Computed values

According to DD-RSH-CAM, interstitial Ti in orthorhombic Sb2Se3 (space group Pnma) (remark: this charge state isn't settled) has a shortest Ti–Se bond length, q = +4 of 2.38 Å, a shortest Ti–Se bond length, q = +3 of 2.46 Å, a shortest Ti–Se bond length, q = +2 of 2.58 Å and a shortest Ti–Se bond length, q = -1 of 2.40 Å.